Simulation summary

Calculations on a Pᵢ⁰ center in TaNbP₂ (space group Pc) (32-atom cell, chemical potentials of the pure elements) with HSE (remark: doubtful: it includes the strain energy of another functional's geometry) yield an energy of formation of 4.1 eV.
With SG4, we obtain for As substituting for S (site 3 of 3) in Cd6S5Se (space group Pmmm) (1 in 20) (remark: doubtful: it includes the strain energy of another functional's geometry) a substitutional energy of 2.0 eV.
With r2SCAN+rVV10, we obtain for Ti₂PtSe₆ (space group P3̄1m) an incompressibility of 34 GPa.
Calculations on Ti₃Rh₄Au (space group R3̄m) with GGA-PBEsol yield a density of states within about 0.2 eV of the Fermi energy of 0.741 states/eV per atom, a C11 of 311.0 GPa, a C12 of 194.8 GPa, a C13 of 157.1 GPa, a C33 of 308.1 GPa and a C44 of 26.00 GPa.
With HSE, we obtain for a Se_S center (4-fold site) in MgTi₄S₈ (space group R3̄m) (12.5% Se doping) a density of states within about 0.4 eV of the Fermi energy of 0.352 states/eV per atom.
With GGA-PBEsol, we obtain for the (101) surface of MgTi (space group P4/nmm) (t_film = 13.7 Å) a density of states within about 0.2 eV of the Fermi energy of 0.815 states/eV per atom.
Calculations on a S_Se center in Y₆Te₃Se₂ (space group C2/m) (1 in every 6 substituted) with DFT-LDA (remark: doubtful: it includes the strain energy of another functional's geometry) yield a substitutional energy of -0.8 eV.
With N12, we obtain for the (112̄0) surface of BaPdNiZn (space group R3m) (t_film = 8.6 Å) (remark: doubtful: it includes the strain energy of another functional's geometry) a surface energy γ of 0.9 J m-2.
With HSE, we obtain for an O_N center in Zr₃InN₂ (space group P6₃/mmc) (1 in every 12 substituted) a substitutional energy of -1.4 eV.
With HSE, we obtain for the (010) surface of TaNb₃Mo (space group P1̄) (t_film = 10.3 Å) a computed band gap of 0.0 eV.
With r2SCAN+D3(BJ), we obtain for Na₂UO₄ (sodium monouranate) (space group Pbam) an E_f of -2.8 eV atom⁻¹. In the lab, it shows a formation enthalpy of -1897.7 kJ/mol, or -2.8098 eV/atom (α, 298 K, recommended average of five determinations, solution calorimetry).
Calculations on the (110) surface of L21 ScPt₂In (t_film = 11.5 Å) with r2SCAN+SOC (remark: doubtful: it includes the strain energy of another functional's geometry) yield a surface energy γ of 1.2 J m-2.